1. rhombohedral intermetallic YSc₂Pd₄In(101̄0) surface (space group R3̄m, No. 166), 5.4 Å thick film: PBEsol calculated bandgap 0.00 eV
2. MgZn3O4 (space group Cc), neutral Zn interstitial, 32-atom cell: r2SCAN maximum atomic displacement in the host lattice 0.967 Å
3. V3FeN (space group Cmcm): MACE-MPA-0 (machine-learned potential) atomic volume 10.9 Å³/atom
4. B2 PdCu (space group Pm-3m), Mo substituting for Cu, 1 in 16: HSE06 (remark: doubtful: a missing or small moment may come from starting with too little spin, or none) substitution energy 0.40 eV